r2SCAN+U run on NiPt3O6 (space group Pbam, #55) finished: bulk modulus = 223 GPa
r2SCAN run on ordered Hf0.5Zr0.5Cu (001) surface (space group P1, #1) finished: surface energy = 1.77 J/m2